## freestanding (001)-oriented nonpolar Pbcn ZrO2 thin film with a thickness of 2 cation layers, clean slab, indexed to a 5.0 × 5.6 × 5.2 Å bulk cell
r2SCAN on r2SCAN+rVV10 geometries results
remark: not checked against measurements
parent bulk phase energy with the monoclinic (P21/c) bulk set to zero: 125.9 meV per cation

## free-standing (111) slab of polar orthorhombic (Pca21) HfO2 with 3 cation layers, bare slab, in-plane cell relaxed, areas taken before relaxation, polar axis [001]
LDA on r2SCAN+rVV10 geometries results
remark: not checked against measurements
parent bulk phase energy with the monoclinic (P21/c) bulk set to zero: 48.6 meV per cation
electron potential energy in vacuum outside the positive polar surface minus that outside the negative one: -1.27 eV

## a free-standing (001) film of 4 cation layers cut from tetragonal (P42/nmc) Hf0.5Zr0.5O2, indexed on a 3.6 × 3.6 × 5.2 Å cell, Hf and Zr in alternate planes, in-plane lattice relaxed, with areas as cut, bare
PBEsol on r2SCAN+rVV10 geometries results
remark: not checked against measurements
parent bulk phase energy with the monoclinic (P21/c) bulk set to zero: 106.7 meV per cation